Simulation summary

1. fcc copper: SevenNet-0 (machine-learned potential) polycrystalline shear modulus in the Voigt-Reuss-Hill approximation 37.85 GPa, Hill Young's modulus E<sub>H</sub> 104.3 GPa, elastic constant C<sub>11</sub> 175.8 GPa, elastic constant C<sub>12</sub> 126.6 GPa, elastic constant C<sub>44</sub> 50.50 GPa, Poisson's ratio from the Hill-averaged bulk and shear moduli 0.378 [observed: shear modulus 46.4 GPa (polycrystal, 293 K, annealed electrolytic copper), Young's modulus 120 GPa (fcc), C11 168 GPa (single crystal, 300 K), C12 121.4 GPa (fcc), C44 75 GPa (from elastic measurements), Poisson's ratio 0.35 (fcc, 293 K)]
2. hexagonal EuCo<sub>2</sub>Al<sub>9</sub> in P6/mmm, +4.5% uniaxial strain along [1-100], other dimensions held: GGA-PBE average DOS within approximately ±0.4 eV of the Fermi level 0.534 states/eV per atom, spin polarization near the Fermi level 53.55 %, maximum local spin moment 6.610 Bohr magnetons, energy difference ΔE with respect to the unstrained lattice 15.46 meV per atom, applied uniaxial stress (σ > 0 for tension) 6.198 GPa